{"formula": "ScAsS", "sg": "P4/nmm", "case": "neutral vacancy on the S sublattice (V_S), 48 atoms/cell", "xc": "DFT-PBEsol", "remark": "doubtful: the moment doesn't fit the electron count, so bands are partly filled on this k-mesh", "cell spin magnetic moment [Bohr magnetons]": 1.182, "max. atomic spin moment ms [Bohr magnetons]": 0.077}
{"formula": "SnCa₂O₄", "sg": "Pbam", "case": "substitutional Mn on the Ca site (Mn_Ca), sublattice concentration 1/8", "xc": "r2SCANh", "computed largest spacing between adjacent energy levels near the Fermi level [eV]": 2.996, "computed highest occupied to lowest unoccupied eigenvalue gap [eV]": 2.996, "cell spin magnetic moment [Bohr magnetons]": 5, "max. atomic spin moment ms [Bohr magnetons]": 4.479, "experimental value": "undoped SnCa2O4 (Pbam): band gap = 5.05 eV"}
{"formula": "Co₃Ru₃Mo₂", "sg": "P6̄m2", "case": "neutral vacancy on the Co sublattice (V_Co), 24 atoms/cell", "xc": "DFT-PBEsol", "D(E) averaged from about 0.4 eV below to about 0.4 eV above EF [states/eV per atom]": 1.021}
{"formula": "Ni4RhAl5", "sg": "P4/mmm", "xc": "DFT-PBEsol", "D(E) averaged from about 0.4 eV below to about 0.4 eV above EF [states/eV per atom]": 0.415}
{"formula": "InBiNa₂Se₄", "sg": "P2/m", "xc": "DFT (LDA)", "computed largest spacing between adjacent energy levels near the Fermi level [eV]": 0.449, "computed highest occupied to lowest unoccupied eigenvalue gap [eV]": 0.449}
{"formula": "Al₂AsBi", "sg": "I4̄2d", "case": "(110) surface plane, t_film = 10.6 Å", "xc": "rev-vdW-DF2", "remark": "doubtful: it includes the strain energy of another functional's geometry", "surface formation energy [J m⁻²]": 0.67}
{"formula": "CrInSr₃O₆", "sg": "R3̄c", "case": "substitutional Cd on the In site (Cd_In), sublattice concentration 1/4", "xc": "DD-RSH-CAM", "remark": "not the ground state", "cell spin magnetic moment [Bohr magnetons]": 11}
{"formula": "TaMn", "sg": "Pm-3m", "case": "(110) surface, 8.6 Å film", "xc": "DFT (LDA)", "work function φ [eV]": 5.02}
{"formula": "Pd₂TeSeO₆", "sg": "Cm", "xc": "rVV10", "density [g/cm³]": 5.672, "mean nearest-neighbour distance [angstrom]": 1.883, "lattice parameter a [angstrom]": 8.129, "lattice constant b [angstrom]": 7.114, "cell angle beta (conventional cell) [degrees]": 126.2, "mean separation ⟨d⟩ between selenium and its 3 closest neighbors [angstrom]": 1.786}
{"formula": "CdCaBaAs₂", "sg": "Cmc2₁", "case": "(100) surface plane, t_film = 8.8 Å", "xc": "DFT (r2SCAN)", "valence band maximum below the vacuum level [eV]": 3.83}
{"formula": "ordered Zr₀.₂₅Ti₀.₇₅O₂", "sg": "P4̄m2", "case": "neutral Ti self-interstitial (Tiᵢ), 48 atoms/cell", "xc": "r2SCAN+D3(BJ)-ATM", "remark": "doubtful: the moment doesn't fit the electron count, so bands are partly filled on this k-mesh", "cell spin magnetic moment [Bohr magnetons]": 0.694, "max. atomic spin moment ms [Bohr magnetons]": 0.249}
{"formula": "Sn₄Ni₂Ca₃", "sg": "C2/m", "case": "substitutional Sb on the Sn site (Sb_Sn) (9-fold site), sublattice concentration 1/16", "xc": "rVV10", "remark": "doubtful: it includes the strain energy of another functional's geometry", "substitution energy E_sub [eV]": -0.28}